MoNi2 [Fd-3m]; GGA-PBEsol; atomic volume 12 Å³/atom
BiNi2In4Ag2Sb3 [C2, No. 5]; r²SCAN+rVV10; atomic volume 21 Å³/atom
half-Heusler MgPtSb [F-43m]; GGA-PBEsol; atomic volume 21 Å³/atom
Mo5Ge2Si3 [P4/mmm]; r²SCAN; atomic volume 14 Å³/atom
Rh2Re [Immm, No. 71]; HSE; atomic volume 14 Å³/atom
Al2InN3 [I-4m2, No. 119], under biaxial strain of +1% in the (001) plane; vdW-DF-cx; atomic volume 12 Å³/atom
CaAlAg4 [F-43m]; MACE-MPA-0 (machine-learned potential); atomic volume 21 Å³/atom
LaLiS2 [R-3m, No. 166]; PBEsol+D3; atomic volume 22 Å³/atom